## amorphous InGaZnO4 of low density (5.24 g/cm³), O atom (bonded to 3 In and 1 Zn at 2.04 to 2.24 Å), defect-free, quenched sample 6
LAK on r²SCAN geometries results
remark: such values missed their lab check; a learned potential made the glass
quadrupole coupling C_Q of ¹⁷O: 1.99 MHz